Simulation summary

W2Sn2SSe7 in Pm by PBE+D3(BJ) -> mean bond length between the Sn site and its 6 nearest neighbours 2.709 Å
SnSiO3 in P2/c, monoclinic by r2SCAN -> mean bond length between the Sn site and its 6 nearest neighbours 2.504 Å